Calculated properties

## Mn3PtS8 [R-3m]
r2SCAN+rVV10 results
mean Bader charge on manganese atoms: 1.34 e
mean Bader charge on platinum atoms: 0.54 e
mean Bader charge on sulfur atoms: -0.57 e

## Ru3Al2Si [Cmmm]
DFT (r2SCAN) results
elastic constant C11: 414 GPa
elastic constant C12: 147 GPa
elastic constant C13: 156 GPa
elastic constant C22: 424 GPa
elastic constant C23: 159 GPa
elastic constant C33: 417 GPa

## Hf2Ru5ZnB2 [P4/mbm]
DFT (r2SCAN) results
wavelength of the reflectance dip: 660 nm
R_min at the reflectivity dip: 44 %

## Zr3Cu3Al2 [P-62m]
DFT (r2SCAN) results
average volume per atom: 17.1 Å³ per atom

## D019 Fe3Ga
DFT (r2SCAN) results
g(EF): 0.49 per eV per atom

## Fe2CoCuN [P4/mmm]
DFT (r2SCAN) results
magnitude of the N quadrupole coupling constant: 0.159 MHz
highest zero-field quadrupole resonance frequency of the N nuclei: 0.119 MHz

## MgGa2Se2S2 [R-3m]
r2SCAN + spin-orbit coupling results
r2SCAN gap with SOC: 1.81 eV

## Ba2CaWN4 [Pmmn]
r2SCAN shifted to the HSE06 gap results
refractive index along the a axis at 589 nm: 2.41
refractive index for 589 nm light polarised parallel to the b-axis: 2.44
nc(589 nm): 2.43